DFT results

monoclinic MgHf<sub>5</sub>N<sub>6</sub> (C2/m) by r2SCAN, from the optical spectrum → Drude plasma frequency 6.05 eV
orthorhombic Ba<sub>2</sub>MgIr<sub>4</sub>Ge<sub>4</sub> (Cmcm), gap: HSE06, wavelength: 193, period: 100, width: 30, height: 150 by Meep, on r2SCAN+rVV10 → 193 nm extinction ratio as a wire-grid polarizer 23.6 dB, 193 nm transmittance as a wire-grid polarizer 28 %
orthorhombic Zr<sub>3</sub>CBi (Cmcm) by PBEsol → atomic volume 19.0 Å^3/atom
tetragonal Al<sub>4</sub>C<sub>2</sub>SeS (I-4), (101) surface plane by r²SCAN → surface energy σ 1.52 J m-2
trigonal LaCoTeO<sub>6</sub> (P-31c) by r2SCAN+U → calculated E<sub>g</sub> (direct) 3.20 eV, calculated electronic band gap E<sub>g</sub> with SOC included 3.18 eV
rhombohedral Sc<sub>2</sub>SiCl<sub>2</sub> (R-3m) by r2SCAN+D4 → shear modulus μ 14 GPa, tensile modulus 36 GPa
LiNbO2 (P63/mmc) by DD-r2SCANH with spin-orbit coupling → offset of the lowest direct gap above the band gap computed with DD-r²SCANH 0.00 eV
orthorhombic Th<sub>2</sub>Se<sub>5</sub> (Pbcn), temperature: 600, carriers: holes, doping: 19 by AMSET, without screening, in r2SCAN with spin-orbit coupling → AMSET-predicted Seebeck coefficient α at n<sub>h</sub> = 10¹⁹ cm⁻³ and T = 600 K 509 μV K⁻¹
orthorhombic Cu<sub>3</sub>TaSe<sub>2</sub>S<sub>2</sub> (Cmm2) by HSE06 → E<sub>f</sub> -0.71 eV/atom
tetragonal MgZn<sub>3</sub>Se<sub>4</sub> (I-42m) by Boltzmann equation in r2SCAN → ratio of coherence conductivity κ<sub>c</sub> to total lattice thermal conductivity κ<sub>L</sub> at 300 K (BTE with the r2SCAN functional) 1.03 %, r2SCAN Boltzmann-transport lattice thermal conductivity anisotropy (highest/lowest direction) at 300 K 1.00, minimum principal component of κ<sub>ph</sub>(300 K) from the BTE at the r²SCAN level 12.88 W/(m K), mean phonon Γ/ω at 300 K (r2SCAN BTE) 0.85 %, average lattice thermal conductivity at 300 K from the Boltzmann transport equation with r2SCAN 12.92 W/(m K)
monoclinic ZnAs<sub>2</sub> by strained cells' levels (r2SCAN, without spin-orbit coupling) → CBM deformation potential E<sub>def</sub> 3.0 eV
rhombohedral Ni<sub>3</sub>S<sub>2</sub> by r²SCAN → shear modulus μ 62 GPa, tensile modulus 162 GPa